Simulation summary

* surface reaction SiH2I2* → SiH2I* + I* on the Si-terminated IrSi(011) surface (axes b < a < c): RPBE//rev-vdW-DF2 (remark: it probably has a faster way to split; the saddle is mainly another motion than the bond's breaking; further bonds break past the saddle) Ea,app (from the gas-phase reactant) 0.37 eV
* transition state of the gas-phase abstraction Rh(acac)3 + OH → Rh(CH3C(O)CHC(CH2)O)(acac)2 + H2O, doublet path; acac: acetylacetonate: ωB97X-D3(BJ) imag. freq. (abs. value) 1311 cm^-1, Hirshfeld partial charge summed over the first reactant's atoms 0.12 e, spin density summed over the first reactant's atoms 0.37